Calculations on TiSiC2 (P-4m2) (at 4.5 GPa) with r²SCANh yield a computed bandgap energy of 1.5 eV.

With PET-MAD-S 1.6 (machine-learned potential), we obtain for GaAlB2P4 (Cm) a VRH shear modulus G of 83.44 GPa, a VRH Young's modulus of 199.5 GPa, a Poisson's ratio ν_H in the Hill approximation of 0.196, a hardness (Vickers, empirical estimate) of 12.60 GPa, a longitudinal sound velocity v_l (polycrystalline) of 8.265 km/s and a shear sound speed (polycrystalline) of 5.084 km/s.

Calculations on V4Mo (P-1) with PBEsol yield a volume per atom of 13 Å³/atom.

Calculations on HgPb2SSe2 (P3m1) (at the lattice parameters of Cd2HgSSe2) with r²SCAN+SOC (remark: doubtful: a control may not isolate what it is meant to, or may not be quite as described) yield a computed bandgap energy of 0.2 eV.